* CuAu-I ordered InGaAs2 (P-4m2), S on As's site next to a vacancy of As, In and Ga in alternate (001) planes (the real alloy is mostly random), charge 0: r2SCAN meta-GGA Bader charge of In (one atom 1.1 Å from the defect's centre) 0.41 e, Bader charge of As (mean over 2 atoms 2.9 Å from the defect's centre) -0.67 e, Bader charge of In (one atom 2.9 Å from the defect's centre) 0.49 e, Bader charge of Ga (one atom 3.8 Å from the defect's centre, the 3rd highest in value of 3 sorts there) 0.42 e, Bader charge of Ga (one atom 3.8 Å from the defect's centre, the 2nd highest in value of 3 sorts there) 0.58 e, Bader charge of Ga (one atom 3.8 Å from the defect's centre, the highest in value of 3 sorts there) 0.78 e
* indium interstitial in amorphous Ta<sub>3</sub>N<sub>5</sub>, charge state +1, averaged over the lowest-energy site in each cell: r2SCAN meta-GGA (remark: a learned potential made the glass; charge or spin leaves the guest in some cells) Bader charge of In 1.30 e, net spin moment 0.0 μB